DFT results

N12 gives Ba$_2$MgIn$_3$ (Cm, no. 8) a volume of 31.8 Å³/atom. AM05 gives Hg3NI3 (Pm) a volume of 30.0 Å³/atom.